Crystal & Symmetry & Functional & Polycrystalline P-wave velocity [km s⁻¹] & Polycrystalline shear wave velocity [km s⁻¹] & Debye temperature Θ$_{D}$ from the average sound velocity [K] \\
\hline
Co$_{2}$Pd$_{2}$Ni$_{3}$ & Imm2 & DFT-PBEsol & 5.843 & 3.096 & 453.4 \\
ScIrBi & F$\bar{4}$3m & PET-OMAD-S (machine-learned potential) & 3.718 & 1.669 & 200.6 \\
CoPtNi$_{2}$ & I$\bar{4}$m2 & DFT-PBEsol & 5.422 & 2.886 & 423.2 \\
Mn8N & Fm-3m & PET-OMat-S (machine-learned potential) & 5.914 & 3.573 & 534.8 \\